Computed values

crystal & theory & remark & 0 K thermochemical threshold energy [eV] \\
\hline
gas-phase DEA reaction AlOI + e⁻ → AlI⁻ + O & CCSD(T)//ωB97X-D3(BJ) & not checked against measurements & 3.97 \\